Computed values

HISS run on 4H-silicon carbide, pair made of interstitial C and Cl replacing C (C_i–Cl_C), hexagonal C site, spin moment 0 μB in charge state +1 and 1 μB in charge state 0, metastable in charge state +1 (remark: it has rearranged away from the named sites; such values missed their lab check) finished: relaxation energy (charge +1, from the geometry of charge 0) = 0.57 eV, Huang Rhys factor (charge +1, from the geometry of charge 0) = 8.6, effective phonon energy (charge +1, along the +1/0 configuration coordinate) = 61 meV, relaxation energy (charge 0, from the geometry of charge +1) = 0.56 eV, Huang Rhys factor (charge 0, from the geometry of charge +1) = 8.1, effective phonon energy (charge 0, along the +1/0 configuration coordinate) = 63 meV